First-principles data

## SnI2O6F2 (P21), sheet, 2 layers
rVV10 results
remark: doubtful
conduction band minimum below the vacuum level: 4.4 eV

## RbKCaH4 (I4mm), (100) surface, 11.0 Å film
PBEsol results
conduction band minimum below the vacuum level: 1.0 eV

## δ-GaSe (P63mc), sheet, 2 layers
PBEsol+D3(BJ) results
conduction band minimum below the vacuum level: 3.8 eV
observed: GaSe (phase not stated): electron affinity 3.35 eV

## CdAt2 (P-3m1), sheet, 2 layers
PBEsol results
conduction band minimum below the vacuum level: 4.1 eV

## ZnSe (zinc selenide) (P42/mnm, no. 136), (100) slab, d_slab = 10.3 Å
r²SCAN results
conduction band minimum below the vacuum level: 3.7 eV
observed: ZnSe (F-43m): electron affinity 4.09 eV (approximate value)

## (010) Ga3Al3Sb2PAs3 surface (Cm, no. 8), d_slab = 12.3 Å
PBEsol results
conduction band minimum below the vacuum level: 4.2 eV

## ZrPt2S2Se4 (Cm), sheet, 4 layers
TASK results
remark: doubtful
conduction band minimum below the vacuum level: 4.9 eV

## (110) rutile magnesium fluoride surface (P42/mnm, no. 136), d_slab = 16.4 Å
AM05 results
conduction band minimum below the vacuum level: 2.7 eV

## Nb3SBr7 (P3m1, no. 156), free-standing 2D crystal, number of layers: 1
LDA results
remark: doubtful
conduction band minimum below the vacuum level: 5.3 eV

## (11-20) In3Al2N4As surface (R3m, no. 160), d_slab = 3.5 Å
HSEsol results
conduction band minimum below the vacuum level: 3.7 eV

## (100) KCaAs surface (P4/nmm, no. 129), d_slab = 5.1 Å
PBEsol results
conduction band minimum below the vacuum level: 1.8 eV

## ZrICl (C2/m, no. 12), free-standing 2D crystal, number of layers: 1
HSE06+D3 results
conduction band minimum below the vacuum level: 3.3 eV

## (010) ordered Mg0.25Zn0.75O surface (P21/m, no. 11), d_slab = 6.0 Å
EV93 results
conduction band minimum below the vacuum level: 3.7 eV

## (10-10) 2H delafossite silver aluminate surface, d_slab = 7.5 Å
HSE06 results
conduction band minimum below the vacuum level: 3.4 eV

## (11-20) SrBeAsH surface (P3m1, no. 156), d_slab = 5.9 Å
r²SCAN results
conduction band minimum below the vacuum level: 2.8 eV

## (010) Cu2CdGeSTe3 surface (Cm, no. 8), d_slab = 4.2 Å
r²SCAN results
conduction band minimum below the vacuum level: 4.2 eV

## HoSF (P4/nmm), (100) surface, 3.7 Å film
HSE06 results
conduction band minimum below the vacuum level: 3.0 eV

## Cu2CdSiS4 (I-42m), (100) surface, 13.5 Å film
HISS results
conduction band minimum below the vacuum level: 4.8 eV

## (001) K2TiBr4I2 surface (C2/m, no. 12), d_slab = 6.2 Å
MS0 results
conduction band minimum below the vacuum level: 4.5 eV

## PtNiSb4 (P2/m), (110) surface, 6.3 Å film
PBEsol results
conduction band minimum below the vacuum level: 4.5 eV

## (100) MgCu2GeSe4 surface (I-42m, no. 121), d_slab = 8.6 Å
PBEsol+D3 results
conduction band minimum below the vacuum level: 4.3 eV

## (11-20) AlB3As4 surface (R3m, no. 160), d_slab = 8.7 Å
LDA results
conduction band minimum below the vacuum level: 4.9 eV

## SrSnO3 (R-3c), (11-20) surface, 8.6 Å film
HSE06 results
conduction band minimum below the vacuum level: 4.1 eV

## Ge3SSeTe (Cm), (010) surface, 7.9 Å film
r2SCAN+rVV10 results
conduction band minimum below the vacuum level: 4.1 eV